Q: What does DFT (LDA) give for a (100)-oriented surface of CaAg₂Ga [Pnma, no. 62] (t_film = 11.6 Å) (remark: doubtful)?
A: The electronic density of states near the Fermi level (within about 0.2 eV) is 0.399 states/eV per atom.

Q: What does DFT-HSE06 give for Nb₈Co [I4/mmm, no. 139]?
A: The volume is 16.9 Å³ per atom.

Q: What does HISS+SOC give for a (100)-oriented surface of CaRhSiN [P4/nmm, no. 129] (t_film = 5.8 Å) (remark: doubtful: it includes the strain energy of another functional's geometry)?
A: The surface formation energy is 1.58 J/m².

Q: What does r2SCAN0 give for kesterite copper zinc germanium sulfide?
A: The calculated widest gap in the density of states around E_F is 3.056 eV and the calculated HOMO-LUMO energy gap ΔE_HL is 3.056 eV.
Experiment gives it a band gap of 1.85 eV (kesterite, direct).

Task: estimate the rVV10 result for a free-standing 2D crystal of NiS₂ (nickel disulfide) [P2₁/c, no. 14] (2-layer-thick film).
Answer: electron affinity χ 4.75 eV

Q: What does DSH give for CsLi2YBr6 [P1]?
A: The calculated widest gap in the density of states around E_F is 7.564 eV and the calculated HOMO-LUMO energy gap ΔE_HL is 7.564 eV.

Q: What does HSE12s give for Zr₂CoNi₂PdGe₃ [Amm2, no. 38] (remark: doubtful: the cell and its end members may not have kept one structure)?
A: The mixing energy relative to Zr₂CoPd₃Ge₃ and Zr₂CoNi₃Ge₃ in the Amm2 structure is -9.230 meV atom⁻¹.

Task: estimate the PET-OMat-S (machine-learned potential) result for a (110)-oriented surface of Rh₂NiAl [Fm3̄m, no. 225] (t_film = 8.3 Å).
Answer: surface formation energy 1.91 J/m²